Simulation summary

## GaN, Li_{Ga}–Sc_{Ga} complex, charge 0, spin 1, about Cs symmetry, nucleus: Ga with 4 N at 1.93 to 1.94 Å, 1.94 Å from the atom with the most spin, mean of 2 alike
DD-PBE0 on HSE06 geometries results
nuclear quadrupole coupling constant (NQCC) of gallium-69: 12.4 MHz
atomic spin population (Voronoi partitioning): -0.006 electrons

## single Cd atom on suspended single-layer GaS with one V_S in the top face
RPBE on r²SCAN+rVV10 geometries results
remark: the same calculation in r2SCAN+rVV10 missed its lab check; a lower state that displaces an atom of the sheet isn't counted
binding strength at the deepest site, measured from the isolated atom (positive if bound): -0.10 eV
lowest-energy-site energy with respect to an adatom on the pristine monolayer: -0.04 eV

## bare Rh(111), band of the up-and-down vibration of H bonded to three Rh (one mode per cell) at the reacting site after the step H2O → OH* + H* (H2O dissociates at a bond to H), 1.0 nm² cell
r²SCAN+rVV10 results
remark: not checked against measurements; the product may have lower forms
infrared intensity per cell for polarization perpendicular to the surface: 0.4 km/mol

## non-crystalline Ga₂O₃, O atom (bonded to 2 Ga; to 3 Ga without the defect; 3.18 Å from the defect) at interstitial H (charge -1; as a hydroxyl; nearest metals Ga at 2.5 Å, Ga at 2.5 Å, Ga at 2.7 Å, Ga at 2.9 Å and Ga at 3.1 Å)
HSE06 on r²SCAN geometries results
remark: such values missed their lab check; a learned potential made the glass; metals trap two of the electrons
C_Q (e²qQ/h) of ¹⁷O: 5.50 MHz

## rutile (TiO₂), Al_{Ti}–Hᵢ complex, charge +1, spin 1/2, about C1 symmetry, nucleus: O with 3 Ti at 1.90 to 2.12 Å, 2.73 Å from the atom with the most spin
HSE results
smallest-magnitude principal value of the ¹⁷O hyperfine tensor: -0.54 MHz
intermediate-magnitude principal value of the ¹⁷O hyperfine tensor: -0.91 MHz
¹⁷O A-tensor eigenvalue of largest magnitude: -16.2 MHz
core-polarization contribution to the ¹⁷O isotropic hyperfine coupling constant: 4.25 MHz

## Al(CH₃)₂Cl + CH₃CH₂OH → Al(CH₃CH₂O)(CH₃)Cl + CH₄ (gas-phase protonolysis)
PBE0-D3(BJ)//ωB97X-D3(BJ) results
enthalpy change of the reaction at 298 K: -134.5 kJ/mol

## Hf₀.₅Zr₀.₅O₂:La,H (P21/c monoclinic) with 6.25% cation-site La and 3.12% anion-site H, fully relaxed, single Hf₁₅Zr₁₅La₂O₆₂H₂ SQS
LDA results
remark: not checked against measurements
average ion-clamped dielectric constant ε_∞: 5.16

## NO-substituted 1T-SnS₂ single layer, NO on the S sublattice, free-standing
r²SCAN+rVV10 results
remark: not checked against measurements
formation energy when neutral (from N2 gas, O2 gas and α-S): 0.58 eV

## diamond cubic Si in Fd-3m, Au on Si's site next to In on Si's site, charge 0, spin 1, about C3v symmetry, nucleus: In with 3 Si at 2.54 Å and 1 Au at 2.75 Å, part of the defect, 2.75 Å from the atom with the most spin
HSE results
remark: the ground state is unsure; the isotropic part lacks core polarization
Fermi contact hyperfine parameter a of ¹¹⁵In: -59.8 MHz
axial component of the ¹¹⁵In hyperfine tensor, (A∥ − a_iso)/2: -4.18 MHz

## hydroxylated monoclinic HfO2(-111), with 2.3 terminal OH and 2.3 bridging OH per nm², F atom (bonded to Ti, and to Hf of the surface; one of 2 alike) of intact adsorbed TiF4, coverage 0.76 per nm²
r²SCAN+rVV10 results
bond length d(F-Ti): 1.88 Å
r(F_ads–Hf_surf): 2.22 Å
vertical position with respect to the top non-H surface atom prior to adsorption: 0.4 Å

## (Al, Mo) co-doped monoclinic HfO₂ (P21/c) with 6.25% Al and 3.12% Mo on the cation sites, fully relaxed, single Hf₂₉Al₂MoO₆₄ SQS
HSE06 on r²SCAN+rVV10 geometries results
remark: not checked against measurements
calculated E_g (counting any defect levels): 3.0 eV

## single S-for-Si substitution in the surface plane of TiSi(210) with mixed Si/Ti termination, axes b < c < a
rev-vdW-DF2 results
remark: this method missed its lab check on pure metals
substitution energy ΔE_sub (S reservoir: H₂S gas minus H₂, Si reservoir: solid Si): -1.65 eV
energy change on moving the impurity to this site from an equivalent site 5.0 Å below the surface: -1.61 eV

## tetragonal BaTiO₃, Ce_{Ba}
r²SCAN results
remark: the perfect host is probably unstable at 0 K
nearest-neighbor Ce-O distance (charge state +2): 2.26 Å
magnitude of the Ce displacement from its lattice site for defect charge +2: 0.50 Å
nearest-neighbor Ce-O distance (charge state +1): 2.51 Å
magnitude of the Ce displacement from its lattice site for defect charge +1: 0.22 Å

## gallium zinc oxide (amorphous, 1 Ga per 2 Zn), Zn atom (bonded to 4 O at 1.88 to 2.12 Å), pristine structure from quench run 3
r²SCAN with semicore states results
remark: such values missed their lab check; a learned potential made the glass
⁶⁷Zn quadrupole coupling constant (C_Q): 29.7 MHz

## fourth transition state in the aqueous cleavage of the Si-O bond of Si(NH2)2(OH)-OSiH3 (a cluster model of silicon oxynitride) by HF with HCl, 3 further explicit waters, etchant at 1 mol/L, its parts already together, associative path; at this point: Si-O forms
ωB97M-V/SMD//B3LYP-D4 results
Wiberg bond order (WBO) of the silicon–oxygen bond to the leaving group: 0.67
charge of the central Si in Knizia's intrinsic atomic orbital scheme: 1.89 e
IAO charge on the leaving O: -1.02 e
Wiberg bond index (WBI) for the incipient Si–O bond: 0.07

## transition state of the gas-phase ligand exchange MoH2(EtCp)2 + Zn(C2H5)2 → MoH(C2H5)(EtCp)2 + ZnH(C2H5), singlet PES
ωB97X-D3(BJ) results
magnitude of the imaginary wavenumber: 402 cm⁻¹
r(Mo–Zn) for the extra bond linking the two reactants: 2.90 Å
Mayer bond order of the extra molybdenum–zinc bond connecting the two reactant fragments: 0.23
Hirshfeld group charge Q of the atoms originating from the first reactant: 0.31 e

## layered hexagonal (held flat) Al0.75Sc0.25N with Mg on 8.33% of the cation sites and Zr on 8.33% of the cation sites, stress-free, one quasi-random Al28Sc12Zr4Mg4N48 cell
r²SCAN+rVV10 results
V per cation: 22.43 Å3
ratio of lattice constants c/a: 1.254

## MgO, Nb_{Mg}, total spin moment of 2 μB in the +1 charge state and 3 μB in the 0 charge state
HISS + one-dimensional multiphonon theory with HSE06 coupling results
remark: the carrier changes its orbital on the way; other routes probably dominate; such values missed their lab check badly, and real capture can be far faster
electron capture cross section by direct multiphonon emission at room temperature for the defect in charge state +1: 2e-21 cm²

## a single Sb adatom at a B step (with a triangular microfacet) of Al(111)
transition-state theory on r²SCAN+rVV10 results
remark: this method missed its lab check on barriers
hopping rate per path along the step edge, at its foot, at 25 °C: 1500 s⁻¹
hopping rate per path along the step edge, at its foot, at 100 °C: 93000 s⁻¹
hopping rate per path along the step edge, at its foot, at 250 °C: 1e+07 s⁻¹
hopping rate per path along the step edge, at its foot, at 400 °C: 1.4e+08 s⁻¹

## MoO₂(NH₂)Cl + NH₃ → MoO₂(NH₂)₂ + HCl (gas-phase protonolysis)
transition-state theory with Eckart tunneling on PW6B95-D3(BJ)//ωB97X-D3(BJ) results
remark: the same calculation in ωB97M-V missed its lab check on rates
log₁₀ of the rate coefficient in cm³ molecule⁻¹ s⁻¹ at 100 °C in the high-pressure limit: -22.4
log₁₀ of the rate coefficient in cm³ molecule⁻¹ s⁻¹ at 200 °C in the high-pressure limit: -20.5
log₁₀ of the rate coefficient in cm³ molecule⁻¹ s⁻¹ at 300 °C in the high-pressure limit: -19.2
log₁₀ of the rate coefficient in cm³ molecule⁻¹ s⁻¹ at 400 °C in the high-pressure limit: -18.3

## tetragonal Ru₂Al₃ in I4/mmm, C at a vacancy trap on the Al sublattice, lowest-energy Al site, C coordinated by 4 Ru and 1 Al
r²SCAN results
remark: not checked against measurements
interstitial C–vacancy binding energy without zero-point correction (positive = attractive): 2.29 eV
ZPE-corrected binding energy of interstitial carbon to the vacancy (positive for attraction): 2.31 eV

## a single F adatom on Zr(0001)
transition-state theory on RPBE with PBEsol's prefactor results
remark: the same calculation in r2SCAN+rVV10 missed its lab check on barriers; the program warned about an electronic state; the slab's magnetism may be an artefact
hopping rate per path in the easiest direction at 25 °C: 1.3e+08 s⁻¹
hopping rate per path in the easiest direction at 100 °C: 1.1e+09 s⁻¹
hopping rate per path in the easiest direction at 250 °C: 1.2e+10 s⁻¹
hopping rate per path in the easiest direction at 400 °C: 4.6e+10 s⁻¹

## a Si dangling bond (backed by two Si and one O) near the interface of HfO2/SiO2 on Si(001), 0.5 Å into the Si from interface 4, the lower (001) face of Si against SiO2, total charge 0, reaction: Si• + H2 → Si-H + H
HSE results
remark: one path at one site in one model; this method missed its lab check
ΔE of reaction, isolated reactants to isolated products: 0.89 eV

## TS of the ligand exchange Al(CH₃)₂Cl(g) + SiH(CH₃)₃(g) → AlH(CH₃)₂(g) + SiCl(CH₃)₃(g), singlet PES
ωB97X-D3(BJ) results
d(Si–Cl) of the forming bond: 2.44 Å
Mayer bond order between the bond-forming Si and Cl atoms: 0.53

## cleavage of one Cl atom from adsorbed SiCl₂ to form SiCl* and Cl* on the Sc/Si termination of ScSi(010) (axes chosen so that c < a < b)
rev-vdW-DF2 results
remark: this method missed its lab check; the saddle is mainly another motion than the bond's breaking
E_a from the adsorbed reactant: 0.02 eV
TS energy vs. gas-phase reactant: -3.22 eV

## the aqueous conversion of [MoO2(C4H4O5)(OH)(H2O)]⁻ (distorted octahedral, singlet, ligand bound by 1 alcohol O and 1 carboxyl O, protonated at carboxyl O) to [MoO2(C4H4O5)(OH)]⁻ (trigonal bipyramidal, singlet, ligand bound by 1 alcohol O and 1 carboxyl O, protonated at carboxyl O), balanced by liquid water; ligand, in any protonation state: L-malate
ωB97M-V/SMD//B3LYP-D4 with no outer waters results
remark: not checked against measurements
standard-state Gibbs free energy change (25 °C): 0.2 kJ/mol

## 4H-SiC, Al_{C}, 4H, Al_C(h), off-center and interstitial-plus-vacancy-like, charge +4, 1 unpaired electron, [Al_C] = 1e20 cm⁻³, free-carrier scattering not included, direction-averaged value
PBEsol (partly with r²SCAN force constants) + T-matrix and Boltzmann transport results
remark: the same calculation in r2SCAN missed its lab check on dopants that give free carriers; leaves out scattering by the defect's spin or reorientation; rough, as its electronic state depends on the k-points; sensitive to a small gap between the defect's levels
lattice thermal conductivity κ_L at room temperature in the mass-only approximation for defect scattering: 370 W/mK

## otherwise clean, 2×1-reconstructed silicon(001), reaction CH3* + H* → CH4(g) (recombinative desorption) at facing atoms of two dimer rows (Si-CH3 and Ge-H), computational cell spanning 2.36 nm^2
HSE06-D3(BJ)//r²SCAN+rVV10 results
remark: not checked against measurements; a bare dimer is flat rather than buckled in some state; a structure isn't fully relaxed; includes a rearrangement after desorption
energy change on desorption of the product molecule (adsorbed → gas): -0.40 eV

## SnS₂ monolayer on a polar CuGaP₂Se₆ monolayer, polar layer strained into a √3×√3 on 1×1 coincidence cell at 30° rotation, its side without copper facing SnS₂ and its dipole pointing the opposite way
optB86b-vdW results
remark: not checked against measurements
ΔV (vacuum above minus vacuum below): -0.493 V

## Mo(110), with half a layer of O in threefold hollows (2×1), C atom (in CH3; bonded to 3 H, and to 3 Mo of the surface) of the adsorbed product of the step InMe3 → InMe2* + Me*, coverage 0.89 per nm²
PBEsol ΔSCF on r²SCAN+rVV10 geometries results
remark: its lab check passed, but had no case like this; the product may have lower forms
C 1s core-level binding energy relative to E_F (calibrated against one experimental peak): 283.94 eV

## Si-O bond breaking by the H₃PO₄/H₃O⁺ pair in the water-solvated Si(CH₃)(OH)₂-OSi(OH)₃ cluster model of a low-dielectric-constant organosilicate, associative mechanism, not the lowest pathway located, 3 additional explicit waters, preformed etchant complex at 1 mol/L
ωB97M-V/C-PCM//B3LYP-D4 results
remark: this method missed its lab check
Δ‡G at 25 °C (greatest increase from the reactants or any preceding local minimum): 80.1 kJ/mol

## cation-anion co-doped Hf₀.₅Zr₀.₅O₂ (Sc on 3.12% of metal sites, H on 1.56% of anion sites) in the antipolar orthorhombic Pbca phase, fully relaxed, single Zr₁₆Hf₁₅ScO₆₃H SQS
HSE06 on r²SCAN+rVV10 geometries results
remark: not checked against measurements
calculated E_g (counting any defect levels): 5.6 eV